According to r²SCAN, the neutral point defect Oᵢ in intermetallic VZn₂Ga (space group #123) (32-atom cell, chemical potentials of the pure elements) has an E_f of -1.17 eV.
At the SCAN+rVV10 level, Ti₃TaGe₂Si₆ (space group #21) shows a DOS near EF (about ±0.4 eV) of 0.273 states/eV per atom.
At the PBEsol level, sodium beryllium phosphide (NaBeP) (space group #187) shows a lowest ω_opt(Γ) (< 0 if imaginary) of 148.3 cm⁻¹, an average ε∞ of 7.126 and a zero-frequency electronic refractive index (directional average) of 2.670.
According to PBEsol, ordered Hf₀.₅Ti₀.₅Ag (110) (space group #99) (4.7 Å thin film) has a γ_surf of 1.70 J/m2.